Calculated properties

Formula  Symmetry  Functional  Calculated energy gap [eV]
HfRuAl2  F-43m  HSE06  0.46